DFT results

methylated amorphous SiO2 as a model for SiOCH, with 2.8 Si–CH3 nm⁻² and 1.4 OH nm⁻², (1,3-cyclohexadiene)(methylcyclopentadienyl)iridium adsorbed on a full inhibitor layer of (dimethylamino)trimethylsilane (bound by SiMe3(NMe2) + H* → SiC3H9* + C2H7N; 0.7 per nm²), 1.45 nm² cell by rev-vdW-DF2//r²SCAN+rVV10 (remark: not checked against measurements; one patch of a glass that a learned potential made; the slab may have a lower form) -> molecular adsorption energy (negative if bound) -0.62 eV
pristine (100) surface of TiN, reaction C2H5S* → C2H4 + S* + H* at a full inhibitor layer of ethanethiol (bound by EtSH → C2H5S* + ½ H2; 5.0 per nm²), 1.78 nm² cell by rev-vdW-DF2//r²SCAN+rVV10 (remark: r2SCAN+rVV10 missed its lab check on layers' densities and losses) -> activation energy Ea 2.24 eV, E_rxn, adsorbed final state 2.05 eV, reaction energy to the separated products 1.99 eV, gaseous product desorption energy -0.07 eV
amorphous HfO2 with 6.7 OH per nm², reaction O-H* + Y(MeCp)3 → O-Y(MeCp)2* + MeCpH (Y(MeCp)3 = tris(methylcyclopentadienyl)yttrium) at a full inhibitor layer of butanethiol (bound by BuSH + OH* → C4H9S* + H2O; 3.3 per nm²), less one molecule per cell,, 1.19 nm² cell, gas at 10 Pa by transition-state theory on ωB97M-V//r²SCAN+rVV10 (remark: not checked against measurements; an unconfirmed saddle; one patch of a glass that a learned potential made; the separated products may be too high; with estimated vibrations) -> log10 of the net turnover frequency in s⁻¹ at 150 °C, neglecting competing reactions 1.4, log10 of the net turnover frequency in s⁻¹ at 250 °C, neglecting competing reactions 3.3, log10 of the net turnover frequency in s⁻¹ at 350 °C, neglecting competing reactions 2.6
W (110), bare, reaction Zr(NMe2)4 → C8H23N4Zr* + H* (by C-H scission; Zr(NMe2)4 = tetrakis(dimethylamido)zirconium) at a full inhibitor layer of aniline (bound by aniline → C6H6N* + ½ H2; 2.7 per nm²), 1.48 nm² cell, gas at 10 Pa by transition-state theory on optB88-vdW//r²SCAN+rVV10 (remark: not checked against measurements; a product has no bond to the surface, and might desorb; an unconfirmed saddle; assumes that the H is carried off; with estimated vibrations) -> log10 of the net turnover frequency in s⁻¹ at 150 °C, neglecting competing reactions -6.9, log10 of the net turnover frequency in s⁻¹ at 250 °C, neglecting competing reactions -6.9, log10 of the net turnover frequency in s⁻¹ at 350 °C, neglecting competing reactions -6.9
bare Ru(0001), bis(ethylcyclopentadienyl)ruthenium adsorbed on a full inhibitor layer of phenylphosphonic acid (bound by PhPO3H2 → PC6H6O3* + ½ H2; 1.9 per nm²), 1.57 nm² cell, gas at 10 Pa by transition-state theory on rev-vdW-DF2//r²SCAN+rVV10 (remark: not checked against measurements; with estimated vibrations) -> base-10 logarithm of the equilibrium fractional coverage of the intact adsorbate at 250 °C, without reactions -5.2
bare Cu(111), reaction HfCp(OMe)3 → Hf(C5H5)(OMe)2* + OMe* (HfCp(OMe)3 = (cyclopentadienyl)trimethoxohafnium) at a full inhibitor layer of acetic acid (bound by AcOH → C2H3O2* + ½ H2; 6.7 per nm²), less one molecule per cell,, 1.48 nm² cell by optB88-vdW//r²SCAN+rVV10 (remark: not checked against measurements; the inhibitors move aside, over an unknown barrier) -> saddle-point energy relative to the isolated reactants 0.13 eV, activation barrier from the adsorbed state 1.07 eV, inhibitor-induced shift in transition-state energy (inhibited minus uninhibited surface, each at its best site) 0.50 eV, ΔE, separated reactants → adsorbed products -0.88 eV